Simulation summary

rhombohedral Sc-Pd-In-Ga compound Sc4Pd2InGa (R-3m) by r²SCAN → volume 19.3 Å³/atom
Eu3Si2As4 (P21/c) by r2SCAN+rVV10 → volume 24.6 Å³/atom
KBaPdF6 (Cm) by r²SCAN → volume 14.8 Å³/atom
YAg2Zn9 (R-3m) by r²SCAN → volume 15.8 Å³/atom